Computed values

## (101)-oriented alpha-cristobalite SiO2 with 4.9 Q3 Si-OH surface sites per nm², band of the skeletal bend at B bonded to two Cl and O (one mode per cell) at the reacting site after the step O-H* + BCl3 → O-BCl2* + HCl, slab model with a cell area of 1.6 nm²
GGA-PBEsol results
remark: not checked against measurements; the product may have lower forms; less sure, as it couples to atoms that were held
infrared band strength per cell for out-of-plane polarisation: 0.1 km/mol

## clean (110) surface of molybdenum, band of the umbrella of CH3 bonded to C (mixed with the antisymmetric deformation of CH3 bonded to C; the higher in wavenumber of 2 such; one mode per cell) at the reacting site after the step ZnEt2 → ZnEt* + Et*, slab model with a cell area of 1.1 nm²
rev-vdW-DF2 results
remark: not checked against measurements; the product may have lower forms
infrared band strength per cell for out-of-plane polarisation: 2.0 km/mol

## amorphous InGaZnO4 with 6.9 OH/nm², band of the bend of OH bonded to Ga (the lower in wavenumber of 2 such; one mode per cell) at the reacting site before the step O-H* + O-AlMe2* → (O)2AlMe* + CH4 (earlier: AlMe3 monomer binds at O-H and loses Me as CH4), slab model with a cell area of 1.2 nm²
r2SCAN+rVV10 results
remark: not checked against measurements; one small patch, and a learned potential made the glass; noisy force constants
infrared band strength per cell for out-of-plane polarisation: 21 km/mol

## hydroxylated α-Al2O3(0001), with 15.3 bridging OH per nm², band of the O-H stretch of OH bonded to two Al (the higher in wavenumber of 2 such; 3 modes per cell) at the reacting site before the step O-H* + SiPh(OMe)3 → O-SiPh(OMe)2* + MeOH, 1.4 nm² cell
rev-vdW-DF2 results
remark: not checked against measurements
infrared band strength per cell for out-of-plane polarisation: 30 km/mol